First-principles data

formula	symmetry	theory	result	expt.
AlCu6Si	Pmm2	r2SCAN	R at λ = 450 nm 49 %; R at λ = 550 nm 40 %; R at λ = 633 nm 75 %; R at λ = 650 nm 78 %	-
BLaS3	Pna21	r2SCAN	m_e* 2.80 mₑ	-
nickel disulfide	Pnnm	r2SCAN	ΔH_f -0.42 eV atom⁻¹	NiS2 (Pa-3): formation enthalpy -131.4 kJ/mol (298 K)
LaSbY2	Cmcm	r2SCAN+rVV10	d_NN(Y–Sb) 3.14 Å; d_NN(La–Sb) 3.34 Å	-
Pd4Si4Y3	Immm	r2SCAN	interband part of Im ε(ω) at a photon energy of 3 eV 15; interband part of Im ε(ω) at a photon energy of 5 eV 7.9	-
CoCrPtV	Pmmm	r2SCAN	shear modulus G 84.4 GPa; E 211 GPa; negative ratio of transverse to axial strain 0.25; calculated density 11.1 g/cm³; bulk modulus −V(∂P/∂V) 135 GPa; A^U 1.3	-
C2H6O6Zn	P21/c	r2SCAN+rVV10	convex hull distance ΔE_hull 83 meV/atom; cohesive energy 4.31 eV atom⁻¹; calculated density 2.32 g/cm³	-
C8H6O2N2S4	P-1	r2SCAN+rVV10	E(VB) − E(VB−1) 0.41 eV	-